DFT results

## triclinic Al5PAs2Sb2 (P1)
HSE06 results
theoretical widest gap near the Fermi level: 1.649 eV
theoretical gap between filled and empty levels: 1.649 eV

## tetragonal ZnS (I-4m2), -1% biaxial strain in the (001) plane
PBE results
theoretical widest gap near the Fermi level: 2.224 eV
theoretical gap between filled and empty levels: 2.224 eV
experimental value: unstrained ZnS (phase not stated): band gap = 3.6 eV (bulk)